Computed values

At the r2SCAN+rVV10 level, the (01-18) face of rhombohedral tin selenide (SnSe2) (R-3m) (terminated by Se (out of SnSe2) over SnSe (out of SnSe2) and SnSe2, from the bulk band edges) shows an ionization energy of 6.5 eV.
At the r2SCAN+rVV10 level, a (1-10)-oriented triclinic Cd(H2PO3)2·H2O surface (P-1) (terminated by H (out of HO) over H, O (out of HO) and O) shows an isotropic part of the surface stress tensor (positive for tension) of 0.2 N/m.
According to hybrid DFT (HSE06), an O dopant on a N site (O_N) in monoclinic C8H8Cu2N8 (P21/c) (4e Wyckoff site, (x, y, z) = (0.06, 0.2, 0.72)) has an E(+1/0) - E_VBM of 2.50 eV and an E_CBM - E(+1/0) of 1.59 eV.
According to DFT (r2SCAN), the (10-10) surface of Ni5P2 (P63cm) (ending in 2 Ni over NiP2) has a surface energy per unit area of 1.6 J/m².